Simulation summary

Chromium substituting for tungsten in a sheet of ordered Mo₀.₅W₀.₅Se₂ (dopant: Cr, 12.5%) was studied in DFT-PBEsol (remark: doubtful), where its ionization energy equals 5.25 eV.

rutile MnF₂(001) surface (P4₂/mnm, #136) (thickness t = 5.0 Å) was studied in DFT-PBEsol (remark: not the ground state), where its ionization energy equals 4.62 eV.

InGaAsBi(112̄0) surface (R3m, #160) (thickness t = 11.0 Å) was studied in HSE06+D4, where its ionization energy equals 4.67 eV.

Within DFT-r2SCAN, TaCrO₄(110) surface (I4₁md, #109) (thickness t = 9.3 Å) is found to have an ionization energy of 6.78 eV.

A neutral Mg vacancy in a sheet of CaMg2I6 (27-atom cell) was studied in DFT-PBEsol (remark: doubtful), where its ionization energy equals 5.90 eV.

Al₃B₂P₅(100) surface (Imm2, #44) (thickness t = 3.6 Å) was studied in DFT-PBEsol, where its ionization energy equals 5.66 eV.

A sheet of TlIn2I3 was studied in DFT-PBEsol, where its ionization energy equals 4.97 eV.

zinc-blende BiIn(110) surface (thickness t = 14.5 Å) was studied in DFT-r2SCAN, where its ionization energy equals 4.26 eV.